[one-shot HSE06 on r2SCAN+rVV10 orbitals and geometries] freestanding ZrO₂ membrane with (111) faces and 3 cation layers, derived from the polar oIII polymorph (Pca2_1), polar axis c, with 1 × (OH⁻ added on the positive face and H⁺ added on the negative face) per 46 Å² cell (remark: not checked against measurements; sensitive to the arrangement of H; the k-mesh can miss a band edge): ionization energy at the positive polar face = 7.30 eV, ionisation energy I of the surface with negative bound charge = 6.95 eV, electron affinity (positive polarization face) = 1.98 eV, electron affinity χ of the negatively poled surface = 1.63 eV, calculated band gap (counting any surface states) = 5.32 eV